crystal	symmetry	functional	volume [Å³ per atom]
tetragonal Bi1 Sb3 Sc4 Te4	I4mm	PBEsol	26.2